| Compound | Case | Functional | Remark | Mean bond length of F bound to 1 cation (at the face with the higher vacuum level) [Å] | Mean Bader charge of F bound to 1 cation (at the face with the higher vacuum level) [e] | Average bond length d_avg of F coordinated to 2 metal atoms at the surface with higher E_vac [angstrom] | Mean QTAIM charge of F coordinated by 2 cations at the surface with the higher vacuum level [e] | Average bond length d_avg of O coordinated to 2 metal atoms at the surface with higher E_vac [angstrom] | Mean QTAIM charge of O coordinated by 2 cations at the surface with the higher vacuum level [e] |
|---|---|---|---|---|---|---|---|---|---|
| unsupported ultrathin film of rutile-phase TiO2 (P42/mnm) consisting of 10 cation planes parallel to (001) | 2×2 cell, with 8 HF taken up on each face per 84 Å² cell | r²SCAN+rVV10 | not checked against measurements; sensitive to the arrangement of H | 1.82 | -0.66 | 2.00 | -0.75 | 1.83 | -1.09 |